Computed values

We ran GGA-PBE on 2H-gold (-0.5% (11-20) biaxial strain) and found that its frequency of the lowest Γ-point optical mode (negative values denote imaginary frequencies) is 37.28 cm⁻¹.
When SnGe3Si2N8 (space group Pm) (-1.5% uniaxial strain along [100]) is calculated with GGA-PBE, the average lateral strain is 0.368 %.
When ordered In0.75Al0.25P0.75As0.25 (space group P3m1) (under uniaxial strain of +0.75% in the [0001] direction) is calculated with GGA-PBEsol, the electron band mass is 0.06 mₑ.
When Sr2ZrSnO6 (space group P4/mcc) is calculated with r²SCAN (remark: doubtful), the hole eff. mass (directional harmonic avg.) is 2.282 mₑ.
We ran PBE+U on V2Mo4TlO17 (space group P-3m1) and found that its volume per atom is 16 Å3/atom.
We ran GGA-PBE on ordered NbS1.5Se0.5 (space group P3m1) and found that its density of states N(E) averaged over approximately EF ± 0.2 eV is 0.889 states/eV per atom.
We ran GGA-PBEsol on ferric oxide (space group R-3c) (under uniaxial strain of +2% in the [11-20] direction) and found that its density of states N(E) averaged over approximately EF ± 0.2 eV is 0.831 states/eV per atom, its spin polarization near EF is -80.95 % and its largest on-site spin moment is 0.974 Bohr magnetons. In the lab, unstrained Fe2O3 (α, corundum, R-3c) shows an ordered moment of 5 μB (for Fe, approximate, neutron diffraction).
We ran PET-OMat-S (machine-learned potential) on CsBaI3 (space group Pm-3m) and found that its Hill shear modulus is 3.49 GPa, its E_Hill is 9.45 GPa, its elastic stiffness c11 is 26.58 GPa, its elastic stiffness c12 is 2.95 GPa, its elastic stiffness c44 is 1.04 GPa and its Poisson's ratio (Hill) is 0.354.